Relaxed structures from a DFT study of interstitial As at the Lomer edge dislocation in Si (Fd-3m)

They can include metastable forms and reference structures, such as a clean host or a free molecule. Learned potentials proposed many of the starting structures, and made any amorphous part.

The defect in the dipole's cell (AsSi560, charge -1), relaxed in r2SCAN:
561
Lattice="19.118 -19.3038 -1.9265 19.1181 19.3038 1.9234 0 0 15.3992" pbc="T T T"
Si 27.459 -6.124 -0.051
Si 25.44 -4.831 -0.058
Si 19.191 -17.247 -0.002
Si 21.209 -15.864 -0.003
Si 17.377 -15.843 -0.003
Si 15.889 -11.685 -0.001
Si 19.63 -11.735 -0.002
Si 23.474 -11.731 -0.003
Si 12.114 -11.57 -0.001
Si 25.46 -10.372 -0.005
Si 10.193 -10.29 0
Si 14.042 -10.303 -0.001
Si 17.782 -10.318 -0.001
Si 21.557 -10.34 -0.002
Si 8.285 -6.469 -0.001
Si 12.129 -6.468 -0.001
Si 15.845 -6.303 0
Si 19.572 -6.165 0.007
Si 23.458 -6.149 0.014
Si 31.348 -6.1 -0.033
Si 10.206 -5.236 -0.001
Si 6.502 -5.019 -0.001
Si 13.913 -5.018 -0.001
Si 17.599 -4.803 0.003
Si 21.45 -4.769 0.008
Si 33.381 -4.756 -0.01
Si 29.432 -4.656 -0.03
Si 9.007 -1.242 -0.002
Si 11.387 -1.242 -0.001
Si 5.416 -0.76 -0.001
Si 14.968 -0.753 -0.003
Si 1.547 -0.704 -0.002
Si 18.83 -0.678 -0.007
Si 35.912 -0.667 -0.005
Si 31.976 -0.56 0
Si 26.539 -0.747 0.207
Si 18.851 -18.591 1.924
Si 17.572 -14.486 1.923
Si 21.392 -14.493 1.922
Si 19.527 -13.105 1.922
Si 23.395 -13.133 1.922
Si 15.811 -13.002 1.922
Si 10.2 -9.009 1.925
Si 14.053 -9.014 1.923
Si 17.795 -8.976 1.923
Si 29.343 -8.951 1.922
Si 21.568 -8.946 1.922
Si 25.475 -8.941 1.922
Si 8.269 -7.744 1.924
Si 12.133 -7.744 1.923
Si 15.899 -7.623 1.923
Si 23.498 -7.57 1.922
Si 19.645 -7.55 1.922
Si 27.421 -7.513 1.921
Si 10.203 -3.99 1.924
Si 6.596 -3.719 1.924
Si 13.812 -3.715 1.923
Si 25.941 -3.705 1.92
Si 17.389 -3.437 1.923
Si 21.226 -3.38 1.923
Si 33.598 -3.374 1.921
Si 29.718 -3.3 1.921
Si 8.515 -2.476 1.924
Si 11.888 -2.474 1.924
Si 5.004 -2.094 1.925
Si 15.398 -2.083 1.923
Si 27.708 -2.12 1.92
Si 19.193 -2.022 1.924
Si 35.641 -2.029 1.921
Si 31.75 -1.948 1.921
Si 22.698 -1.598 1.925
Si 24.996 -1.637 1.922
Si 7.938 1.898 1.924
Si 12.44 1.901 1.923
Si 3.935 2.026 1.924
Si 16.431 2.039 1.924
Si 20.247 2.119 1.924
Si 24.007 2.127 1.923
Si 34.507 2.094 1.921
As 27.558 2.447 1.922
Si 30.967 2.43 1.923
Si 10.19 3.112 1.923
Si 6.041 3.345 1.923
Si 14.332 3.351 1.924
Si 18.25 3.482 1.924
Si 22.068 3.511 1.924
Si 32.89 3.701 1.922
Si 25.599 3.753 1.924
Si 29.306 3.974 1.923
Si 8.265 7.478 1.922
Si 12.139 7.474 1.921
Si 16.033 7.58 1.922
Si 19.865 7.587 1.923
Si 23.607 7.632 1.923
Si 27.376 7.755 1.923
Si 10.21 8.912 1.919
Si 14.062 8.933 1.92
Si 17.948 8.974 1.923
Si 21.72 8.995 1.923
Si 25.452 9.017 1.923
Si 23.694 12.998 1.922
Si 16.143 13.129 1.916
Si 19.995 13.112 1.921
Si 18.137 14.499 1.921
Si 21.944 14.493 1.923
Si 26.541 -0.748 3.635
Si 19.193 -17.246 3.849
Si 21.211 -15.864 3.848
Si 17.379 -15.842 3.848
Si 15.889 -11.685 3.847
Si 19.63 -11.735 3.847
Si 23.474 -11.731 3.847
Si 12.114 -11.574 3.845
Si 25.46 -10.372 3.848
Si 10.194 -10.292 3.848
Si 14.04 -10.306 3.845
Si 17.782 -10.318 3.846
Si 21.557 -10.34 3.846
Si 8.286 -6.469 3.85
Si 12.13 -6.468 3.848
Si 15.844 -6.306 3.847
Si 19.572 -6.165 3.838
Si 23.458 -6.149 3.829
Si 10.207 -5.236 3.849
Si 6.503 -5.019 3.85
Si 13.914 -5.018 3.847
Si 17.598 -4.804 3.843
Si 21.45 -4.768 3.837
Si 9.006 -1.242 3.849
Si 11.386 -1.242 3.85
Si 14.967 -0.752 3.85
Si 35.913 -0.667 3.848
Si 31.976 -0.561 3.842
Si 7.549 0.548 3.849
Si 12.835 0.552 3.85
Si 3.607 0.672 3.85
Si 34.095 0.76 3.848
Si 30.439 1.179 3.827
Si 10.192 4.572 3.849
Si 6.169 4.742 3.849
Si 32.998 5.006 3.846
Si 8.233 6.034 3.849
Si 12.156 6.033 3.849
Si 23.659 6.32 3.848
Si 31.21 6.448 3.842
Si 27.376 6.48 3.847
Si 21.729 10.329 3.849
Si 25.462 10.3 3.849
Si 14.077 10.359 3.849
Si 17.961 10.358 3.849
Si 16.049 11.738 3.849
Si 19.887 11.749 3.849
Si 23.62 11.688 3.848
Si 12.164 11.798 3.848
Si 22.144 15.848 3.848
Si 18.349 15.864 3.848
Si 20.341 17.254 3.848
Si 27.459 -6.123 3.894
Si 31.347 -6.098 3.877
Si 25.441 -4.83 3.9
Si 33.379 -4.754 3.853
Si 29.431 -4.655 3.874
Si 5.417 -0.76 3.85
Si 1.547 -0.704 3.851
Si 18.829 -0.676 3.855
Si 22.577 -0.442 3.941
Si 16.765 0.689 3.85
Si 20.552 0.841 3.905
Si 24.473 0.899 3.915
Si 28.014 1.091 3.855
Si 14.212 4.745 3.85
Si 18.084 4.841 3.854
Si 21.885 4.851 3.857
Si 25.594 5.033 3.866
Si 29.276 5.216 3.857
Si 16.093 6.188 3.851
Si 19.949 6.23 3.853
Si 25.175 -3.331 5.739
Si 29.321 -3.123 5.744
Si 23.049 -1.969 5.733
Si 27.055 -1.886 5.691
Si 27.541 2.422 5.746
Si 30.957 2.434 5.749
Si 18.845 -18.591 5.773
Si 17.573 -14.486 5.772
Si 21.391 -14.493 5.772
Si 19.527 -13.104 5.772
Si 23.394 -13.133 5.772
Si 15.808 -13.005 5.769
Si 10.203 -9.011 5.773
Si 14.05 -9.021 5.773
Si 17.795 -8.976 5.768
Si 21.569 -8.942 5.766
Si 25.47 -8.938 5.774
Si 8.271 -7.744 5.774
Si 12.134 -7.745 5.772
Si 15.896 -7.627 5.771
Si 23.495 -7.555 5.762
Si 19.644 -7.546 5.763
Si 27.436 -7.538 5.803
Si 10.2 -3.99 5.774
Si 6.589 -3.718 5.775
Si 13.813 -3.717 5.773
Si 17.397 -3.45 5.77
Si 21.229 -3.408 5.766
Si 33.473 -3.344 5.77
Si 8.511 -2.476 5.774
Si 11.888 -2.476 5.774
Si 4.992 -2.094 5.775
Si 15.406 -2.09 5.771
Si 19.201 -2.035 5.768
Si 35.575 -2.02 5.772
Si 31.571 -1.906 5.768
Si 7.938 1.898 5.774
Si 12.439 1.9 5.776
Si 3.936 2.026 5.775
Si 16.427 2.039 5.778
Si 20.222 2.142 5.822
Si 34.51 2.095 5.771
Si 23.985 2.19 5.809
Si 10.19 3.112 5.775
Si 6.042 3.345 5.774
Si 14.329 3.35 5.778
Si 18.233 3.495 5.796
Si 22.036 3.543 5.815
Si 25.654 3.73 5.791
Si 32.884 3.692 5.762
Si 29.251 3.931 5.755
Si 8.265 7.479 5.775
Si 12.139 7.475 5.777
Si 16.034 7.581 5.779
Si 19.865 7.589 5.779
Si 23.61 7.632 5.775
Si 27.379 7.75 5.776
Si 10.21 8.912 5.778
Si 14.062 8.934 5.779
Si 17.948 8.976 5.777
Si 21.722 8.995 5.774
Si 25.456 9.015 5.774
Si 23.694 12.999 5.774
Si 16.141 13.132 5.779
Si 19.995 13.114 5.775
Si 18.136 14.5 5.775
Si 21.944 14.494 5.773
Si 19.193 -17.247 7.697
Si 21.211 -15.864 7.697
Si 17.381 -15.842 7.697
Si 15.886 -11.69 7.696
Si 19.629 -11.733 7.695
Si 23.47 -11.73 7.697
Si 12.109 -11.587 7.698
Si 25.453 -10.369 7.699
Si 10.199 -10.291 7.699
Si 14.034 -10.313 7.697
Si 17.779 -10.319 7.694
Si 21.555 -10.336 7.694
Si 8.28 -6.47 7.699
Si 12.122 -6.471 7.698
Si 15.831 -6.311 7.697
Si 19.543 -6.183 7.693
Si 23.407 -6.157 7.691
Si 27.359 -6.037 7.691
Si 31.278 -6.038 7.696
Si 10.201 -5.237 7.698
Si 6.497 -5.019 7.699
Si 13.905 -5.021 7.697
Si 17.583 -4.812 7.695
Si 21.406 -4.789 7.69
Si 25.293 -4.725 7.681
Si 33.338 -4.738 7.697
Si 29.316 -4.567 7.687
Si 9.008 -1.242 7.698
Si 11.389 -1.243 7.699
Si 5.413 -0.761 7.7
Si 14.979 -0.759 7.698
Si 1.54 -0.705 7.699
Si 18.847 -0.696 7.697
Si 22.711 -0.651 7.686
Si 35.9 -0.665 7.697
Si 31.95 -0.552 7.694
Si 26.62 -0.55 7.655
Si 7.547 0.546 7.699
Si 12.843 0.548 7.698
Si 3.604 0.671 7.699
Si 16.782 0.68 7.697
Si 20.642 0.741 7.697
Si 24.493 0.809 7.687
Si 34.086 0.762 7.696
Si 28.087 1.227 7.691
Si 30.474 1.225 7.694
Si 10.192 4.572 7.701
Si 6.168 4.742 7.699
Si 14.211 4.746 7.703
Si 18.08 4.848 7.718
Si 21.878 4.878 7.727
Si 25.596 5.039 7.706
Si 32.996 5.002 7.689
Si 29.283 5.201 7.681
Si 8.232 6.034 7.701
Si 12.154 6.033 7.703
Si 16.09 6.191 7.71
Si 19.939 6.245 7.716
Si 23.666 6.327 7.705
Si 31.206 6.443 7.688
Si 27.386 6.474 7.7
Si 10.235 10.335 7.722
Si 21.731 10.331 7.699
Si 25.465 10.299 7.699
Si 14.081 10.353 7.714
Si 17.958 10.365 7.7
Si 16.047 11.739 7.703
Si 19.888 11.75 7.7
Si 23.622 11.688 7.699
Si 12.17 11.784 7.722
Si 22.125 15.85 7.699
Si 18.3 15.872 7.699
Si 20.315 17.255 7.698
Si 18.845 -18.591 9.622
Si 17.573 -14.484 9.622
Si 21.39 -14.493 9.622
Si 19.527 -13.101 9.622
Si 23.392 -13.134 9.621
Si 15.81 -13.002 9.627
Si 10.2 -9.011 9.624
Si 14.045 -9.022 9.622
Si 17.786 -8.981 9.622
Si 21.557 -8.946 9.621
Si 25.454 -8.928 9.621
Si 29.317 -8.929 9.622
Si 8.268 -7.744 9.625
Si 12.131 -7.746 9.624
Si 15.89 -7.629 9.622
Si 19.632 -7.553 9.621
Si 23.476 -7.558 9.621
Si 27.382 -7.476 9.621
Si 10.199 -3.99 9.623
Si 6.588 -3.717 9.624
Si 13.812 -3.719 9.623
Si 17.395 -3.454 9.622
Si 21.222 -3.423 9.622
Si 25.155 -3.341 9.621
Si 33.459 -3.341 9.622
Si 29.298 -3.11 9.622
Si 8.51 -2.475 9.623
Si 11.888 -2.477 9.623
Si 4.99 -2.095 9.624
Si 15.406 -2.093 9.622
Si 19.201 -2.042 9.622
Si 23.054 -1.998 9.622
Si 35.566 -2.019 9.621
Si 27.03 -1.878 9.621
Si 31.558 -1.9 9.622
Si 7.938 1.896 9.623
Si 12.447 1.896 9.623
Si 3.935 2.025 9.624
Si 16.445 2.03 9.622
Si 20.291 2.075 9.622
Si 24.069 2.119 9.623
Si 34.511 2.096 9.621
Si 27.594 2.466 9.622
Si 30.977 2.461 9.623
Si 10.193 3.108 9.623
Si 6.041 3.343 9.623
Si 14.342 3.343 9.622
Si 18.278 3.456 9.622
Si 22.09 3.494 9.624
Si 25.68 3.727 9.623
Si 32.902 3.708 9.622
Si 29.288 3.975 9.622
Si 8.26 7.479 9.627
Si 12.139 7.471 9.634
Si 16.028 7.588 9.631
Si 19.851 7.613 9.626
Si 23.611 7.643 9.624
Si 27.387 7.751 9.623
Si 10.21 8.904 9.639
Si 14.059 8.933 9.635
Si 17.937 8.989 9.627
Si 21.721 9.002 9.625
Si 25.462 9.016 9.624
Si 23.687 13 9.623
Si 16.113 13.145 9.624
Si 19.981 13.117 9.624
Si 18.116 14.503 9.624
Si 21.934 14.494 9.623
Si 19.192 -17.246 11.546
Si 21.21 -15.864 11.546
Si 17.379 -15.841 11.546
Si 19.63 -11.733 11.549
Si 23.471 -11.73 11.545
Si 25.454 -10.37 11.543
Si 10.194 -10.292 11.55
Si 21.556 -10.336 11.549
Si 8.28 -6.469 11.549
Si 12.123 -6.47 11.548
Si 15.831 -6.311 11.547
Si 19.542 -6.183 11.55
Si 31.278 -6.038 11.548
Si 10.201 -5.236 11.549
Si 6.497 -5.019 11.549
Si 13.905 -5.02 11.549
Si 17.583 -4.811 11.548
Si 33.337 -4.738 11.548
Si 9.008 -1.242 11.548
Si 11.389 -1.243 11.548
Si 5.413 -0.761 11.549
Si 14.979 -0.759 11.547
Si 1.54 -0.705 11.548
Si 18.847 -0.697 11.548
Si 35.9 -0.665 11.545
Si 31.95 -0.552 11.549
Si 7.547 0.546 11.548
Si 12.843 0.548 11.548
Si 3.604 0.671 11.548
Si 16.782 0.68 11.548
Si 20.642 0.74 11.548
Si 34.086 0.762 11.546
Si 10.192 4.568 11.547
Si 6.166 4.741 11.548
Si 14.217 4.738 11.546
Si 18.085 4.842 11.531
Si 21.881 4.875 11.522
Si 25.598 5.038 11.541
Si 8.23 6.03 11.547
Si 12.162 6.019 11.547
Si 16.098 6.181 11.54
Si 19.942 6.241 11.532
Si 23.668 6.325 11.543
Si 27.388 6.473 11.546
Si 21.726 10.333 11.55
Si 25.462 10.3 11.548
Si 14.056 10.376 11.549
Si 23.618 11.688 11.548
Si 12.133 11.824 11.549
Si 19.88 11.752 11.549
Si 22.121 15.85 11.548
Si 18.293 15.874 11.548
Si 20.31 17.255 11.547
Si 15.89 -11.684 11.55
Si 12.114 -11.574 11.553
Si 14.04 -10.305 11.552
Si 17.782 -10.315 11.551
Si 23.407 -6.157 11.551
Si 27.359 -6.038 11.552
Si 21.406 -4.789 11.553
Si 25.293 -4.726 11.561
Si 29.316 -4.568 11.556
Si 22.711 -0.652 11.56
Si 26.62 -0.55 11.588
Si 24.493 0.808 11.558
Si 28.087 1.226 11.552
Si 30.474 1.225 11.551
Si 32.998 5.004 11.555
Si 29.284 5.2 11.565
Si 31.207 6.443 11.556
Si 17.948 10.37 11.552
Si 16.033 11.748 11.55
Si 27.437 -7.539 13.439
Si 20.224 2.139 13.426
Si 23.986 2.187 13.439
Si 22.037 3.54 13.434
Si 18.851 -18.591 13.471
Si 17.572 -14.486 13.472
Si 21.391 -14.493 13.471
Si 19.526 -13.104 13.472
Si 23.394 -13.133 13.471
Si 15.811 -13.002 13.474
Si 10.2 -9.009 13.473
Si 14.053 -9.014 13.474
Si 17.796 -8.974 13.477
Si 21.569 -8.942 13.476
Si 25.471 -8.938 13.468
Si 8.268 -7.744 13.474
Si 12.133 -7.745 13.474
Si 15.899 -7.622 13.475
Si 23.495 -7.556 13.48
Si 19.644 -7.545 13.481
Si 10.2 -3.99 13.473
Si 6.589 -3.717 13.473
Si 13.813 -3.717 13.473
Si 17.397 -3.45 13.473
Si 21.228 -3.409 13.478
Si 25.175 -3.332 13.503
Si 33.473 -3.344 13.473
Si 29.32 -3.123 13.499
Si 8.511 -2.475 13.473
Si 11.888 -2.475 13.474
Si 4.992 -2.094 13.474
Si 15.406 -2.09 13.474
Si 19.201 -2.035 13.477
Si 23.048 -1.971 13.513
Si 35.575 -2.02 13.47
Si 31.57 -1.906 13.475
Si 7.937 1.897 13.473
Si 12.44 1.898 13.471
Si 3.935 2.025 13.473
Si 16.429 2.036 13.469
Si 34.51 2.096 13.47
Si 27.542 2.419 13.499
Si 30.958 2.434 13.496
Si 10.189 3.109 13.472
Si 6.04 3.344 13.473
Si 14.332 3.345 13.471
Si 18.236 3.49 13.453
Si 25.654 3.728 13.456
Si 32.885 3.693 13.481
Si 29.25 3.93 13.49
Si 8.261 7.479 13.469
Si 12.142 7.468 13.462
Si 16.037 7.575 13.463
Si 19.866 7.588 13.467
Si 23.61 7.631 13.471
Si 27.379 7.75 13.47
Si 10.213 8.903 13.456
Si 14.066 8.926 13.46
Si 17.949 8.973 13.468
Si 21.722 8.994 13.471
Si 25.456 9.014 13.473
Si 23.687 13.001 13.472
Si 16.112 13.146 13.474
Si 19.981 13.118 13.473
Si 18.115 14.503 13.473
Si 21.933 14.494 13.473
Si 27.054 -1.887 13.551
Si 22.578 -0.444 15.307
Si 20.553 0.839 15.342
Si 24.475 0.895 15.332
Si 7.548 0.547 15.398
Si 12.835 0.552 15.397
Si 3.607 0.672 15.398
Si 16.767 0.687 15.397
Si 34.095 0.76 15.393
Si 28.015 1.089 15.39
Si 30.439 1.18 15.418
Si 10.192 4.571 15.396
Si 6.168 4.742 15.397
Si 14.212 4.744 15.395
Si 18.085 4.84 15.393
Si 21.885 4.85 15.391
Si 25.594 5.033 15.38
Si 32.998 5.006 15.398
Si 29.276 5.215 15.389
Si 8.232 6.034 15.395
Si 12.156 6.032 15.394
Si 16.094 6.186 15.394
Si 19.949 6.23 15.394
Si 23.66 6.319 15.398
Si 31.209 6.448 15.403
Si 27.376 6.48 15.399
Si 10.237 10.334 15.373
Si 14.084 10.348 15.381
Si 21.73 10.328 15.396
Si 25.462 10.299 15.396
Si 17.963 10.356 15.394
Si 16.051 11.734 15.391
Si 19.888 11.748 15.395
Si 23.62 11.687 15.396
Si 12.173 11.781 15.373
Si 22.125 15.85 15.397
Si 18.3 15.873 15.397
Si 20.315 17.255 15.397
